Simulation summary

Task: estimate the r²SCAN result for Al3 Cs1 Si7 Th4 [#187].
Answer: shear elastic modulus 31 GPa and modulus of elasticity in tension 80 GPa

Q: What does r²SCAN give for Ba3 Lu2 O6 [#139]?
A: The shear elastic modulus is 42 GPa and the modulus of elasticity in tension is 111 GPa.

Q: What does r²SCAN give for otavite (CdCO3) [R-3c]?
A: The shear elastic modulus is 36 GPa and the modulus of elasticity in tension is 97 GPa.

Task: estimate the r2SCAN+rVV10 result for Cu1 La8 Te7 [#225].
Answer: shear elastic modulus 26 GPa and modulus of elasticity in tension 68 GPa

Task: estimate the r2SCAN+U result for Ba6 Mo5 O24 V1 [#2].
Answer: shear elastic modulus 25 GPa and modulus of elasticity in tension 66 GPa

Q: What does r2SCAN+U give for O24 Sc7 V9 [#1]?
A: The shear elastic modulus is 84 GPa and the modulus of elasticity in tension is 222 GPa.

Q: What does r2SCAN+D4 give for Cl1 Ga1 Te3 Ti1 [#164]?
A: The shear elastic modulus is 13 GPa and the modulus of elasticity in tension is 32 GPa.

Q: What does r²SCAN give for As1 C1 Nb1 Zr1 [#187]?
A: The shear elastic modulus is 127 GPa and the modulus of elasticity in tension is 312 GPa.

Q: What does r²SCAN give for La2NiSi [Amm2]?
A: The shear elastic modulus is 18 GPa and the modulus of elasticity in tension is 49 GPa.

Q: What does r²SCAN give for alpha-LiGaO2?
A: The shear elastic modulus is 88 GPa and the modulus of elasticity in tension is 218 GPa.

Q: What does r²SCAN give for Al3 Fe10 Pt17 [#5]?
A: The shear elastic modulus is 76 GPa and the modulus of elasticity in tension is 204 GPa.

Task: estimate the r²SCAN result for Ba3 O4 [#129].
Answer: shear elastic modulus 36 GPa and modulus of elasticity in tension 93 GPa